DFT results

crystal  space group  case  theory  longest distance from C to its first shell of neighbours [Å]  change in volume [%]
CTe2  Cmce  at 1.5 GPa  r2SCAN+D3(BJ)  1.909  -13.45